First-principles data

GGA-PBEsol run on Zr diffusion in bulk hcp Ru (remark: the same calculation in r2SCAN missed its lab check) finished: energy of substitutional Zr relative to the lowest-energy Zr configuration there = 0.00 eV, ΔE(Zr_Ru–V_Ru) vs. the lowest-energy Zr configuration there = 2.60 eV
GGA-PBEsol run on in-plane Zr diffusion in the Σ5 (310)/[001] symmetric tilt GB of BCC Mo (remark: the same calculation in r2SCAN missed its lab check) finished: energy of substitutional Zr relative to the lowest-energy Zr configuration there = 0.00 eV, ΔE(Zr_Mo–V_Mo) vs. the lowest-energy Zr configuration there = 1.03 eV, energy penalty for Zr as an interstitial or interstitialcy relative to its most stable state there = 1.98 eV